First-principles data

Compound  Symmetry  Case  Method  Result
Al2SbAs  No. 115  interstitial F atom, an ordered alloy  HSE06 hybrid DFT  distance from the F atom to its nearest neighbour, Al (charge +1) 1.75 Å; distance from the F atom to its nearest neighbour, Al (charge 0) 1.97 Å; distance from the F atom to its nearest neighbour, Al (charge -1) 1.94 Å
Ga7AlAs8  No. 216  F replacing As, an ordered alloy, on the 16e site with 1 Al + 3 Ga neighbours at a mean 2.45 Å  HSE06 hybrid DFT  distance from the F atom to its nearest neighbour, Al (charge +2) 1.73 Å; displacement of the F atom from the lattice site (charge +2) 0.64 Å; distance from the F atom to its nearest neighbour, Al (charge 0) 1.79 Å; displacement of the F atom from the lattice site (charge 0) 1.21 Å